Computed values

* ScHfN in P3m1: r²SCAN-L energy of formation -1.3 eV/atom
* Ta$_2$V$_3$Mo in R$\bar{3}$m, rhombohedral: r2SCAN energy of formation -0.2 eV/atom
* CdInAlSe$_4$ in I$\bar{4}$, tetragonal: WC (remark: doubtful: it includes the strain energy of another functional's geometry) energy of formation -0.6 eV/atom
* RbCsHgTe in F$\bar{4}$3m, cubic: PBEsol energy of formation -0.7 eV/atom
* Mo$_2$RuCu in Fm$\bar{3}$m, cubic: PET-OMat-S (machine-learned potential) energy of formation 0.4 eV/atom
* Pt2AsTe in P-6m2: mBEEF energy of formation -0.3 eV/atom
* TaSi in Cmcm, orthorhombic: RPA@r²SCAN energy of formation -0.4 eV/atom
* HfNbMo in Imma: SevenNet-0 (machine-learned potential) energy of formation -0.1 eV/atom
* Pd$_2$GeSb in Pmc2$_1$, orthorhombic: SOGGA11 energy of formation -0.5 eV/atom
* Ba$_2$AlNbO$_6$ in Fm$\bar{3}$m, cubic: SevenNet-l3i5 (machine-learned potential) energy of formation -2.9 eV/atom
* B$_2$NP in Pmn2$_1$, orthorhombic: LDA (remark: doubtful: it includes the strain energy of another functional's geometry) energy of formation -0.5 eV/atom
* Mo4Pt3Cu in Cmm2: HSE06 (remark: doubtful: it includes the strain energy of another functional's geometry) energy of formation -0.2 eV/atom
* In$_3$P$_2$As in P3m1, trigonal: PBEsol energy of formation -0.2 eV/atom
* Ir$_2$CuAl in Fm$\bar{3}$m, cubic: r²SCAN+D3(BJ) energy of formation -0.4 eV/atom
* HfMoSi4C6 in Pmm2: PBEsol energy of formation 0.0 eV/atom
* Mg$_8$Ni$_3$Rh in C2/m, monoclinic: PBEsol energy of formation -0.2 eV/atom